Computed values

Formula  Space group  experiment  Method  Result
Ag₂InGaTe₄  I4̄, no. 82  -  HSE  volume per atom 32.5 A^3/atom
rutile (TiO₂)  -  band gap = 3.1 eV (rutile, bulk)  HSE  calculated E_gap 3.44 eV
Ag₂SnF₈(001) slab  C2/m, no. 12  -  r2SCAN+rVV10  surface energy per unit area 0.30 J m⁻²
red ZnP₂  -  -  r2SCAN's bands fitted to HSE06's (with spin-orbit coupling)  E_CBM − E_VBM of the bands used (HSE06+SOC) 2.18 eV